Computed values

hafnium silicate (HfSiO4) [#113] (at a pressure of 5 GPa) was studied in LDA, where its hole effective mass (harmonic mean over directions) equals 2.095 m₀. Within r²SCAN, SrCaPbTiO6 [#82] (remark: doubtful) is found to have a hole effective mass (harmonic mean over directions) of 1.741 m₀. WMoS3Se [#8] (under biaxial strain of -1.5% in the (100) plane) was studied in PBE+D3(BJ), where its hole effective mass (harmonic mean over directions) equals 0.821 m₀, its strain energy per atom equals 7.318 meV atom⁻¹ and its average in-plane stress (tensile positive) equals -4.338 GPa. Within PBEsol, monoclinic LiYO2 (uniaxial [010] strain of -3.6%, laterally clamped) (remark: doubtful) is found to have a hole effective mass (harmonic mean over directions) of 1.442 m₀. K2Au2I3Cl3 [#42] was studied in BLYP+D3, where its hole effective mass (harmonic mean over directions) equals 0.146 m₀. InSbSe2Te [#160] was studied in optB88-vdW (remark: doubtful: the gap is so narrow that the bands may be inverted), where its hole effective mass (harmonic mean over directions) equals 0.344 m₀. SnGe3Te4 [#8] (+2.4% biaxial strain parallel to (001), zero out-of-plane strain) was studied in SCAN (remark: doubtful), where its hole effective mass (harmonic mean over directions) equals 0.125 m₀. Within rev-vdW-DF2, GaB2N3 [#63] (remark: doubtful) is found to have a hole effective mass (harmonic mean over directions) of 0.814 m₀. Within LAK, CaPbF4 [#129] is found to have a hole effective mass (harmonic mean over directions) of 2.370 m₀. MgCdZn2O4 [#6] (+3% shear deformation between [100] and [010]) was studied in WC, where its hole effective mass (harmonic mean over directions) equals 0.522 m₀, its strain energy per atom equals 1.116 meV atom⁻¹ and its τ equals 0.931 GPa. Within LDA, Sc2InAlO6 [#146] (under biaxial strain of +2% in the (0001) plane) (remark: doubtful) is found to have a hole effective mass (harmonic mean over directions) of 1.181 m₀. La2Y2N3F3 [#6] (-0.8% strain applied along the [001] axis) was studied in PBE, where its hole effective mass (harmonic mean over directions) equals 1.194 m₀, its strain energy per atom equals 0.358 meV atom⁻¹ and its longitudinal stress in uniaxial tension (+) or compression (−) equals -0.781 GPa.